With PBEsol on HSE06 geometries, we obtain for a germanium monovacancy in zinc-blende SiGe (an ordered alloy, charge -2, spin 1, about D2d symmetry, nucleus: Si with 4 Ge at 2.40 to 2.44 Å, 4.24 Å from the atom with the most spin, mean of 4 alike) (remark: a lower, rearranged state exists; the state is in doubt) a Voronoi spin population of the atom of 0.035 electrons. Calculations on substitutional copper in Si (charge +1, spin 1, about C3v symmetry, nucleus: Si with 4 Si at 2.35 to 2.36 Å, 5.94 Å from the atom with the most spin, mean of 6 alike) with DD-PBE0 on HSE06 geometries (remark: the ground state is unsure) yield a Voronoi spin population of the atom of 0.030 electrons. Calculations on a gold interstitial defect in beta-Si3N4 (charge 0, spin 1/2, about C3h symmetry, nucleus: Au with 9 N at 2.54 to 2.88 Å and 3 Si at 2.70 Å, part of the defect and with the most spin) with r²SCAN on HSE06 geometries yield a Voronoi spin population of the atom of 0.429 electrons. With HSE06, we obtain for aluminum replacing silicon in Si2N2O (Cmc21, no. 36) (charge +1, spin 1, about C1 symmetry, nucleus: Si with 1 O at 1.61 Å and 3 N at 1.70 to 1.76 Å, 1.76 Å from the atom with the most spin) a Voronoi spin population of the atom of -0.007 electrons, a spin-up minus spin-down s occupation in the atom's PAW sphere of -0.003 electrons, a p contribution to the site's PAW-sphere spin magnetisation of -0.009 electrons and an integrated d spin density inside the atomic PAW sphere of 0.001 electrons.